crystal, functional, 4s orbital population per Ga atom (occupied states), Ga 4s-band center vs. VBM (occupied states) [eV], 4p orbital population per Ga atom (occupied states), Ga 4p-band center vs. VBM (occupied states) [eV], 5s orbital population per Te atom (occupied states), Te 5s-band center vs. VBM (occupied states) [eV]
Ga₃Na₃O₁₂Te₂ garnet, r2SCAN, 0.5, -5.79, 0.8, -3.51, 0.7, -9.29